Computed values

[r²SCAN+rVV10] InAl2GaO6 (space group Cm): E_f = -2.6 eV/atom
[LDA] Sr2AgGa3 (space group P-6m2): E_f = -0.4 eV/atom
[r2SCAN] Hf₂BiN (space group P6₃/mmc, no. 194): E_f = -0.9 eV/atom
[r2SCAN] Li₂TlAsCl₆ (space group R3̄, no. 148): E_f = -1.4 eV/atom